Computed values

When orthorhombic VNb3TlCl11 (Pnma) is calculated with r2SCAN+U, the Tl-site V_zz is 2.82 ×10²¹ V/m², the EFG asymmetry parameter η at the Tl site is 0.40, the V-site V_zz is 0.57 ×10²¹ V/m², the EFG asymmetry parameter η at the V site is 0.32, the V quadrupolar coupling constant C_Q (absolute value) is 0.718 MHz and the maximum vanadium nuclear quadrupole resonance (NQR) frequency is 0.152 MHz.

When GaSn (Pmmn) is calculated with r2SCAN, the Sn 5p PDOS per atom integrated over occupied states is 2.2 and the Sn 5p-band center vs. E_F (occupied states) is -3.16 eV.

We ran r2SCAN on monoclinic Ga8Mo2W (C2/m) and found that its total solar absorptance of an opaque surface is 50 %, its visible light transmission (VLT) through a 10 nm film is 17 %, its width of the hyperbolic region is 0.00 eV and its mean imaginary part of the interband dielectric function from 800 to 2500 nm is 11.

We ran r2SCAN+rVV10 shifted to the HSE06 gap on orthorhombic DyCl3 (Cmcm) and found that its refractive index n_a at 589 nm is 2.00, its refractive index n_b at 589 nm is 1.90 and its refractive index along the c axis at 589 nm is 1.96.

When GaCrF5 (Immm) is calculated with HSE06, the calculated bandgap energy is 3.66 eV.

We ran r2SCAN+rVV10 on K4AuBr3 (Cmmm) and found that its K 3p PDOS per atom integrated over occupied states is 6.0, its mean energy of the filled potassium 3p states measured from the valence band edge is -12.46 eV, its Au 5d PDOS per atom integrated over occupied states is 9.9, its mean energy of the filled gold 5d states measured from the valence band edge is -1.09 eV, its Br 4p PDOS per atom integrated over occupied states is 5.8 and its mean energy of the filled bromine 4p states measured from the valence band edge is -1.56 eV.

We ran r2SCAN+rVV10 on CuNb2Te4 (P3m1) and found that its plasma frequency ω_p is 2.12 eV, its RMS Fermi velocity is 2.98 ×10⁵ m/s, its resistivity–mean free path product (ρλ) is 34.1 ×10⁻¹⁶ Ω m², its minimum plasma frequency is 0.86 eV, its maximum plasma energy ħω_p is 2.52 eV and its ρ_0λ along the best axis is 24.0 ×10⁻¹⁶ Ω m².

When CaAgCoF6 (Cc) is calculated with r2SCAN+U, the electron effective mass m_e* along the b direction is 11 m0 and the m_e* along a is 33 m0.

When rhombohedral Fe4NiMgO8 (R3m) is calculated with r2SCAN+U, the bulk/shear modulus ratio is 2.49, the longitudinal speed of sound is 7.62 km s⁻¹, the transverse speed of sound is 3.90 km s⁻¹, the mean sound speed is 4.37 km s⁻¹, the Debye temp. is 591 K and the lower limit of lattice thermal conductivity is 1.8 W/m-K.

When tetragonal In3Au4Sr2Ge (P-4m2) is calculated with r2SCAN, the density is 9.42 g/cm3.

When tetragonal GaTi4Si (P4/mcc) is calculated with r2SCAN, the DOS at E_F is 0.72 per eV per atom.

We ran r2SCAN+rVV10 shifted to the HSE06 gap on tetragonal VTaCu6Te8 (P-4m2) and found that its static refractive index n(0) is 3.17, its high-frequency relative permittivity is 10.0, its optical constant n at 589 nm is 4.34, its birefringence in the long-wavelength limit is 0.001, its Δn at 589 nm is 0.084 and its direct optical absorption onset E_onset at 1 μm⁻¹ is 1.87 eV.